| Crystal | Space group | Case | Functional | Remark | Result |
|---|---|---|---|---|---|
| amorphous 3:2:1 indium-gallium-zinc oxide | - | O atom (bonded to 1 In and 2 Ga; to 2 In and 2 Ga without the defect; 2.35 Å from the defect) at an O vacancy (charge +2; the missing O was bonded to 1 In, 1 Ga and 1 Zn; nearest metals Ga at 2.1 Å, Zn at 2.1 Å, In at 2.2 Å, Ga at 3.1 Å and Ga at 3.3 Å) | LAK on r2SCAN geometries | such values missed their lab check; a learned potential made the glass | quadrupole coupling C_Q of ¹⁷O 3.58 MHz |
| AlN(000$\bar{1}$) covered with H | - | reaction GaCl(g) + H* → GaHCl* (insertion in a surface bond) at a surface N atom, θ(H) = 3/4 of atop sites, 1.00 nm² surface cell | RPBE//r2SCAN+rVV10 | not checked against measurements | activation barrier (from the adsorbed state) 1.71 eV; transition-state energy (relative to the separated reactants) 1.10 eV; reverse barrier 1.07 eV |
| iridium | Fm$\bar{3}$m | cleavage fracture along a (111) sheet of F_i defects, 1 F per 4 primitive in-plane unit cells (planar density 3.91 × 10¹⁴ cm⁻²), electrically neutral cell, cleaved between layers initially 2.22 Å apart, F on the relaxed fracture surface | r2SCAN | r2SCAN probably overstates the clean faces' magnetism | Bader charge of F -0.58 e; shortest F-Ir distance 1.945 Å; height of F above the outermost host atom 1.95 Å |
| elementary step *CH$_3$CH(CH$_3$)NCCH$_2$ → *CH$_3$C(CH$_3$)NCCH$_2$ + *H on the Ni/Si-terminated (010) facet of NiSi in the cell setting with b < a < c | - | - | r2SCAN+rVV10//rev-vdW-DF2 | the same calculation in rev-vdW-DF2 missed its lab check | activation barrier from the adsorbed reactant 0.91 eV; energy of the transition state relative to the gas-phase reactant -2.41 eV |